LAK on r2SCAN geometries predicts that rutile GeO2 (P42/mnm) with a 4.17% Ti fraction on the Ge sublattice (1.5×10²¹ cm⁻³) (neutral dopants arranged periodically, fixed undoped r2SCAN cell, without spin-orbit interaction) (remark: not checked against measurements) has a VBM shift upon doping, with host-core alignment of -0.005 eV, a valence-band-edge spectral weight after doping of 100 %, a titanium character of the valence band edge of 0.1 %, an E_C(doped) − E_C(undoped) with the host cores aligned of 0.195 eV, an unfolded spectral weight of the conduction band minimum of 92 % and a Ti share of the CB edge of 2.3 %. LAK on r2SCAN geometries predicts that AlAs (F-43m) with Sn replacing 3.12% of the Al atoms (6.8×10²⁰ cm⁻³) (neutral dopants arranged periodically, fixed undoped r2SCAN cell, without spin-orbit interaction) (remark: not checked against measurements; its carriers are neither clearly free nor bound) has a VBM shift upon doping, with host-core alignment of -0.030 eV, a valence-band-edge spectral weight after doping of 99 %, a tin character of the valence band edge of 1.2 %, a valence band edge spin splitting (minority minus majority) of 0.003 eV, an E_C(doped) − E_C(undoped) with the host cores aligned of -0.044 eV and an unfolded spectral weight of the conduction band minimum of 99 %.